DFT results

Formula	Method	Shortest C–Ir bond length between adsorbate and surface [Å]	d(C–C) in the adsorbate [Å]	C–H bond distance in the adsorbate [Å]	C–O bond distance in the adsorbate [Å]	O–H bond distance in the adsorbate [Å]
CCHOH adsorbed on Ir(111)	rev-vdW-DF2	2.00	1.42	1.09	1.34	0.99